Crystal & Space group & System & Method & Result \\
\hline
Nb$_{2}$C (diniobium carbide) & Pnma & neutral C-site vacancy, C-rich conditions & r²SCAN & defect formation energy 3.18 eV \\
SrIrIn2 & Cmcm & (100) surface, ending in SrIrIn2 over SrIrIn2 & r²SCAN & outward relaxation of surface Sr atoms relative to the slab center -0.04 Å; outward relaxation of surface Ir atoms relative to the slab center -0.27 Å; outward relaxation of surface In atoms relative to the slab center -0.03 Å \\